Formula, Space group, Method, Magnetization M [μB/atom]
Mg4TeSe3, P-43m, r2SCAN+rVV10, 0.00
Hf2TaGe2, P4/mbm, r2SCAN, 0.00
L10 IrMn, -, r2SCAN, 0.00
Ga4Sr, #139, r2SCAN, 0.00
CaV2(PO4)2, C2/c, r2SCAN+U, 0.00
F8OV2, #13, r2SCAN+U, 0.00
Cs2O2, Immm, r2SCAN, 0.00
GeO5Pb3, #4, HSEsol, 0.00
MnCuGa, Imma, r2SCAN, 0.00
Cu2Al2SeS3, C2, r2SCAN, 0.00
Cs3AgF6, I4/mmm, r2SCAN, 0.00
Mo2Ni3O11Te, #12, r2SCAN+U, 0.00
AlBBaF2O3, #176, r2SCAN, 0.00
ilmenite-type MgO3Si, -, r2SCAN, 0.00
Sn5W8O22, P63/m, r2SCAN+U, 0.00
MoRu4Ga3, Im-3m, r2SCAN, 0.00